Zr3Ta2C5 (C2/m), (100) surface, 9.3 Å film; AM05 (remark: doubtful); workfunction: 4.15 eV
La₂Mg₃Sr (P4/mmm, No. 123), (110) surface plane, slab thickness = 8.4 Å; hybrid DFT (HSE06); workfunction: 3.11 eV
NbS₆Sn₂, two-dimensional (2D) nanosheet; DFT (PBEsol); workfunction: 6.09 eV
PtSTe (P21/m), (001) surface, 13.4 Å film; HSE12+SOC; workfunction: 4.81 eV
MoNb₂Ti (Fm3̄m, No. 225), (110) surface plane, slab thickness = 4.5 Å; DFT-LDA; workfunction: 4.57 eV
AlNb₃Ru₄ (P4/mmm, No. 123), (110) surface plane, slab thickness = 10.8 Å; DFT (PBEsol); workfunction: 4.45 eV
AgCuHf₂ (P4mm, No. 99), (110) surface plane, slab thickness = 14.1 Å; r2SCAN+SOC; workfunction: 4.33 eV
AuCu₃Pd (C2/c, No. 15), (001) surface plane, slab thickness = 8.7 Å; TASK; workfunction: 4.57 eV